Simulation summary

PBEsol run on BaAg2S2 (P-3m1), (11-20) surface, 6.5 Å film finished: ⟨d_NN⟩ = 2.606 angstrom, film thickness t from the outermost nuclear positions = 4.599 angstrom, minimum nearest-neighbour distance = 2.476 angstrom
PBE run on HfSnSe4, sheet (remark: doubtful: it includes the strain energy of another functional's geometry) finished: enthalpy of mixing from the two-dimensional end members SnSe2 and HfSe2 of the same structure type = 49.62 meV per atom
PBE+D3(BJ) run on wurtzite aluminum arsenide, (10-10) surface plane, 14.0 Å film finished: ionization potential (IP) = 5.31 eV; vs measured: AlAs (F-43m): ionisation energy 6 eV
r2SCAN run on GdRuPdSi2 (I-4m2, no. 119), (100) surface plane, 8.2 Å film finished: near-E_F spin polarization = 14.27 %, maximum local spin moment = 7.134 μ_B
PW91 run on germanium-IV, (110) surface plane, 5.0 Å film, hydrogen-capped finished: ionization potential (IP) = 4.88 eV
PBE+D3(BJ) run on CdHgTe2 (R3m), (11-20) surface, 4.6 Å film finished: calculated lowest direct bandgap = 1.875 eV
WC run on fluorite-type LaH2 (Fm-3m), (110) surface, 9.9 Å film finished: electron work function = 1.55 eV
HSE06@PBE run on hexagonal rubidium antimonide (P6_3/mmc, no. 194), (0001) surface plane, 5.6 Å film finished: calculated lowest direct bandgap = 0.968 eV; vs measured: Rb3Sb (cubic, Li3Bi type, Fm-3m): band gap 1.0 eV (p-type)
r2SCAN run on lithium indium oxide (R-3m, no. 166), (11-20) surface plane, 6.4 Å film (remark: doubtful: it includes the strain energy of another functional's geometry) finished: surface formation energy = 1.54 J m⁻²
PBE run on zinc blende aluminum nitride finished: unit cell dimension a = 4.406 angstrom, theoretical density = 3.183 g/cm3, ⟨d_NN⟩ = 1.908 angstrom, average distance d_avg from Al to the 4 nearest atoms = 1.908 angstrom; vs measured: a = 4.38 Å (zincblende, 298 K); AlN (P63mc): density 3.2 g/cm³ (theoretical density)
PET-OMat-S (machine-learned potential) run on RuCoNiAl (F-43m, no. 216) (remark: without LO-TO splitting) finished: highest phonon wavenumber at q = 0 (without LO–TO splitting) = 330 cm-1
r²SCAN+D3(BJ) run on ZnSc2O4 spinel finished: highest phonon frequency at q = 0 for the cell used in the calculation = 640.0 cm-1, Poisson's ratio (Hill) = 0.294, polycrystalline longitudinal elastic wave velocity v_l = 7.890 km s⁻¹, isotropic aggregate V_S = 4.260 km s⁻¹, Debye temperature from elastic constants = 622.6 K